Calculated properties

| formula | space group | system | method | remark | result |
|---|---|---|---|---|---|
| β-Si3N4(0001) (NH2: 6.0 nm⁻², NH: 6.0 nm⁻²) | - | band of the N-H stretch of weakly hydrogen-bonded NH bonded to two Si (one mode per cell) at the reacting site before the step N-H* + N-HfCl3* → (N)2HfCl2* + HCl (earlier: HfCl4 binds at N-H and loses Cl as HCl), cell area 1.5 nm² | PBEsol | - | average length of the stretching bonds 1.026 angstrom |
| silicon (100) (clean p(2×2) buckled-dimer starting surface, added fluorine coverage 13.5 nm⁻²) | - | one impact of a neutral 25 eV H atom, normally incident, aimed 0.72 Å from F at height 1.0 Å and 1.81 Å from Si at depth 0.2 Å, substrate temperature 0 K, depths relative to the highest substrate atom, negative above it | r2SCAN molecular dynamics | one trajectory, not a mean | shortest projectile–atom distance in the 44.7 fs snapshot 3.02 angstrom |
| gas-phase dissociative electron attachment e⁻ + TiPh(OMe)3 → TiPh(OMe)2 + OCH3⁻ | - | - | ωB97M-V//ωB97X-D3(BJ) | not checked against measurements | thermochemical onset at 0 K 2.65 eV |
| gaseous Ga(O2CH)2 | - | name: bis(formato)gallium | G0W0@ωB97X-D3(BJ)//ωB97X-D3(BJ) | not checked against measurements | binding energy of the occupied level numbered 1 from the HOMO, degenerate sets counted once 8.7 eV; binding energy of the occupied level numbered 2 from the HOMO, degenerate sets counted once 11.6 eV; binding energy of the occupied level numbered 3 from the HOMO, degenerate sets counted once 11.9 eV; binding energy of the occupied level numbered 4 from the HOMO, degenerate sets counted once 12.0 eV; binding energy of the occupied level numbered 5 from the HOMO, degenerate sets counted once 12.3 eV; binding energy of the occupied level numbered 6 from the HOMO, degenerate sets counted once 12.7 eV |
| bilayer of GaSe-type GaInS2 (S-In-Ga-S from the bottom) on GaSe sliding from AbbA BccB to AbbA CaaC stacking | - | sites labeled bottom to top, uppercase for anions and lowercase for cations, strained to the same lattice parameter | rev-vdW-DF2 | not checked against measurements | cell parameter a 3.759 angstrom; change in the electrostatic potential step (top vacuum minus bottom vacuum) 23.4 mV; switchable P_2D (half the absolute change in vertical dipole per area) 0.104 pC/m |
| Ta_Ti defect at a depth of 1.0 Å in Si-terminated C49-TiSi2(021) | - | a<c<b cell choice | RPBE on rescaled rev-vdW-DF2 geometries | the same calculation in rev-vdW-DF2 missed its lab check on pure metals; the real surface would probably be partly covered by its own adatoms | formation energy of substitutional Ta on the Ti site (referenced to the elemental solids) 0.44 eV; E_segr from a like site at 4.5 Å depth to this site (negative if exothermic) -0.09 eV |
| amorphous In-Ga-Zn oxide (In:Ga:Zn = 2:3:1) | - | Ga atom (bonded to 4 O; 3.52 Å from the defect) at an O vacancy holding two H (charge 0; as two H on metals; the missing O was bonded to 2 In and 1 Ga; nearest metals Ga at 1.8 Å, In at 2.1 Å, In at 2.5 Å, Ga at 3.0 Å and Zn at 3.0 Å) | r²SCAN | such values missed their lab check; a learned potential made the glass | ⁷¹Ga NMR quadrupolar coupling parameter C_Q 11.4 MHz; quadrupolar asymmetry parameter ηQ 0.62 |
| gaseous Pt(vtms)(CO)2 | - | name: dicarbonyl(vinyltrimethylsilane)platinum | B2GP-PLYP-D3(BJ)//ωB97X-D3(BJ) | not checked against measurements | IP_vert 8.98 eV; adiabatic ionization energy (AIE) 8.24 eV; vertical electron affinity (VEA) 0.31 eV; adiabatic electron affinity 0.53 eV; vertical detachment energy (VDE) of the anion 0.66 eV |
| wurtzite ZnO | P63mc | Ag on Zn's site next to Al on Zn's site, charge +1, C1 symmetry, local vibrational mode: the 3rd highest of 8 | PBEsol at r2SCAN's lattice | its lab check passed, but had no case like this | ω_harm 652 cm⁻¹ |
| hydroxylated α-Al2O3(0001) slab carrying 15.3 bridging OH groups per square nanometer of surface | - | C atom (bonded to 3 H and C; one of 5 alike) of intact adsorbed Ta(OEt)5, adsorbed at a surface density of 0.73 × 10¹⁴ per cm² | HSE06 ΔSCF on r2SCAN+rVV10 geometries | its lab check passed, but had no case like this | C 1s core-level binding energy (CLBE, from the surface's pre-adsorption vacuum level, aligned to one measured peak) 289.47 eV |
| reaction H2O2 + SiF2(OH)(NHSiH3) → SiH3(NH2) + SiF2(OH)(OOH) in aqueous solution | - | pure water as a continuum only, non-dissociated solutes at 1 mol/L | ωB97M-V/C-PCM//B3LYP-D4 | checked against only a few measurements | free energy of reaction ΔGr (T = 25 °C) -2.5 kJ mol⁻¹ |
| lone gallium atom on a free-standing one-layer InSe membrane with one missing Se atom in the top face | - | - | HSE06+rVV10 on r2SCAN+rVV10 geometries | not checked against measurements; a lower state that displaces an atom of the sheet isn't counted | penetration barrier through the sheet from the most stable site 1.94 eV |